DFT results

Formula, Space group, Case, Functional, Remark, Result
an extra Au atom in amorphous As2Se3, -, "charge 0, mean over cells' lowest sites", r2SCAN, not checked against measurements; a learned potential made the glass; the guest binds to a flaw of the glass in some cells; charge or spin leaves the guest in some cells, insertion energy relative to bulk Au 0.51 eV; insertion energy relative to an isolated Au atom -2.92 eV
TiB2, P6/mmm, Ag on B's site, RPBE on r2SCAN geometries, not checked against measurements; may not be converged with the cell's size, "Ag impurity formation energy, referenced to bulk Ag and bulk B 7.26 eV"
Ta2C, P-3m1, Ni substitutional on C, PBEsol on r2SCAN geometries, not checked against measurements, solution energy of Ni relative to bulk Ni and diamond 5.31 eV
RhAl, Pm-3m, "C trapped at a vacancy of Rh, C next to 4 Al and 1 Rh, including the vacancy's formation, C taken from CH4 with release of H2, removed Rh referred to the pure element", r2SCAN, not checked against measurements, dissolution energy neglecting zero-point vibrations 6.49 eV; heat of solution with zero-point correction 5.93 eV
amorphous organosilicate dielectric (SiCOH) with a CH2 bridge fraction of 0.25 (model composition Si32C16O48H32), -, "one H2 molecule, most stable site in a single supercell, center 2.77 Å from the nearest unperturbed host atom, shortest guest–host distance d(H–H) = 2.72 Å", rev-vdW-DF2 on r2SCAN+rVV10 geometries, not checked against measurements; the glass is a bond-switching model, "dissolution energy (referenced to the free gas, negative if favorable) -0.14 eV"
Ir, Fm-3m, "vacancy-trapped boron, B coordinated by 5 Ir, vacancy formation energy included, B from B2H6 releasing H2", RPBE on rescaled r2SCAN geometries, not checked against measurements, dissolution energy neglecting zero-point vibrations 1.46 eV; heat of solution with the ZPE correction calculated in r2SCAN 1.13 eV
"interstitial Al in organosilicate glass (SiCOH), CH3/Si = 1/3", -, "charge state 0, averaged over the lowest-energy site in each cell", r2SCAN, not checked against measurements; the glass is a bond-switching model, insertion energy relative to bulk Al 2.06 eV; insertion energy relative to an isolated Al atom -1.53 eV
Ru atom dissolved interstitially in amorphous Si4O5N2, -, "defect charge -1, EF at mid-gap, mean over cells (lowest-energy site in each)", HSE06 on r2SCAN geometries, not checked against measurements; a learned potential made the glass, insertion energy relative to an isolated Ru atom -1.97 eV
IrAl, Pm-3m, "H interstitial, ground-state configuration, H adjacent to 2 Ir and 4 Al, H2 gas as the H reservoir", PBEsol on rescaled r2SCAN geometries, "not checked against measurements; the real crystal is probably full of vacancies, unlike this ideal one", dissolution energy neglecting zero-point vibrations 1.40 eV; heat of solution with the ZPE correction calculated in r2SCAN 1.47 eV
NiSi, Pnma, interstitial Fe, PBEsol on r2SCAN geometries, not checked against measurements; it pushes an atom of Ni off its site, E_sol(Fe) vs. bulk Fe 0.75 eV
additional La atom in F-doped silica glass (SiOF) with 7% F, -, "defect charge +3, EF at mid-gap, mean over cells (lowest-energy site in each)", r2SCAN+rVV10 on r2SCAN geometries, not checked against measurements; the glass is a bond-switching model, insertion energy relative to bulk La 0.03 eV; insertion energy relative to an isolated La atom -4.18 eV
extra Zn atom in amorphous sp²-bonded BN, -, "defect charge +1, EF at mid-gap, mean over cells (lowest-energy site in each)", PBEsol on r2SCAN geometries, not checked against measurements; the glass is a bond-switching model; the glass settled further in some cells, insertion energy relative to bulk Zn 0.93 eV; insertion energy relative to an isolated Zn atom -0.65 eV
amorphous Si42C10O64 cell representing H-free SiOC with 9 at.% C, -, "one Ar atom, energetically preferred site in one glass model, centered 3.45 Å from the nearest atom of the unperturbed network, closest approach Ar–O at 3.45 Å", r2SCAN+rVV10, not checked against measurements; the glass is a bond-switching model, "dissolution energy (referenced to the free gas, negative if favorable) -0.29 eV; change in zero-point energy on dissolution 0.01 eV"
amorphous Si28B24N54C8H10 cell representing SiBCN with 8 at.% H, -, "one HF molecule, energetically preferred site in one glass model, centered 2.08 Å from the nearest atom of the unperturbed network, closest approach H–N at 1.63 Å", r2SCAN on r2SCAN+rVV10 geometries, "not checked against measurements; the glass is a bond-switching model; for the intact gas, which may also react with the glass", "dissolution energy (referenced to the free gas, negative if favorable) -0.56 eV"
Zr, P63/mmc, substitutional Cu atom, optB86b-vdW on r2SCAN geometries, not checked against measurements, E_sol(Cu) vs. bulk Cu 0.38 eV
an extra Ni atom in organosilicate glass (SiCOH) with two methyl groups to three Si, -, "charge +2, Fermi level at mid-gap, mean over cells' lowest sites", r2SCAN, not checked against measurements; the glass is a bond-switching model, insertion energy relative to bulk Ni 4.65 eV; insertion energy relative to an isolated Ni atom 0.06 eV
an extra Ir atom in amorphous Ru50Ti50, -, "relaxed from the largest voids, mean over sites", PBEsol on r2SCAN geometries, not checked against measurements; a learned potential made the glass, "insertion energy relative to bulk Ir -0.91 eV; solution energy at the saddle point of the lowest-barrier hop, relative to bulk Ir 0.45 eV"
TiSi2, Fddd, "chlorine trapped by the titanium vacancy, Cl coordinated by 4 Ti and 6 Si, one Si displaced from its site onto the Ti sublattice, vacancy formation energy included, Cl referenced to Cl2 gas and removed Ti to elemental Ti", r2SCAN+rVV10 on rescaled r2SCAN geometries, not checked against measurements, dissolution energy neglecting zero-point vibrations 4.81 eV; heat of solution with the ZPE correction calculated in r2SCAN 4.84 eV
hydrogenated amorphous silicon carbonitride (SiCN:H) with 21% H (modelled as Si46N32C26H28), -, "one Cl2 molecule, at one cell's lowest site, centred 1.57 Å from the nearest atom of the undisturbed glass, closest contact Cl to N 2.03 Å", PBE0-D3(BJ) on r2SCAN+rVV10 geometries, "not checked against measurements; the glass is a bond-switching model; for the intact gas, which may also react with the glass; the gas is partly an ion, which semilocal DFT favours", "dissolution energy (referenced to the free gas, negative if favorable) 1.44 eV"
Sn atom dissolved interstitially in amorphous Ta75Si25, -, "inserted into the largest voids, then relaxed, average over sites", r2SCAN, not checked against measurements; a learned potential made the glass, insertion energy relative to bulk Sn 2.09 eV
organosilicate glass (SiCOH) with two methyl groups to three Si (modelled as Si27C18O45H54), -, "one Kr atom, at one cell's lowest site, centred 2.87 Å from the nearest atom of the undisturbed glass, closest contact Kr to H 2.97 Å", r2SCAN+rVV10, not checked against measurements; the glass is a bond-switching model, "dissolution energy (referenced to the free gas, negative if favorable) -0.24 eV; change in zero-point energy on dissolution 0.01 eV"
Ni, Fm-3m, "N interstitial, FM state, most stable position, N 6-fold coordinated to Ni, N chemical potential from N2(g)", r2SCAN on rescaled RPBE geometries, the same calculation in RPBE missed its lab check on heats of solution; this functional tends to overestimate metals' moments, dissolution energy neglecting zero-point vibrations 1.14 eV; solution energy including RPBE zero-point energy 1.16 eV
TiAl, P4/mmm, "interstitial F, most stable site, F next to 1 Al and 4 Ti, F taken from F2 gas", r2SCAN+rVV10 on rescaled r2SCAN geometries, "not checked against measurements; run without spin, though r2SCAN would give the crystal moments", dissolution energy neglecting zero-point vibrations -2.15 eV; heat of solution with the ZPE correction calculated in r2SCAN -2.12 eV
Al atom dissolved interstitially in amorphous Y2Si2O7, -, "defect charge +1, EF at mid-gap, mean over cells (lowest-energy site in each)", r2SCAN+rVV10 on r2SCAN geometries, not checked against measurements; a learned potential made the glass, insertion energy relative to bulk Al -1.35 eV; insertion energy relative to an isolated Al atom -5.09 eV